Calculations on the (107) surface of In2Nb5 (I4/mmm, No. 139) with the study of adsorption in HSE06+D4 (starting from r2SCAN's structures) yield a HSE06+D4 adsorption energy of nitrogen of -3.03 eV.
Calculations on the (0001) surface of Nb5Ge3B (P63/mcm) with the study of adsorption in HSE06+D4 (starting from r2SCAN's structures) yield a HSE06+D4 adsorption energy of nitrogen of -1.91 eV.
Calculations on the (11-1) surface of CuSn2Sb3 (Cc) with the study of adsorption in HSE06+D4 (starting from r2SCAN's structures) (remark: on one of two sides that nearly tie; at this coverage) yield a HSE06+D4 adsorption energy of nitrogen of 1.56 eV.
With the study of adsorption in HSE06+D4 (starting from r2SCAN's structures), we obtain for the (11-21) surface of Cu2Ni3La (P6/mmm, No. 191) a HSE06+D4 adsorption energy of nitrogen of -0.70 eV, a HSE06+D4 adsorption energy of oxygen of -1.15 eV and an E_ads(N) − E_ads(O) (HSE06+D4) of 0.442 eV.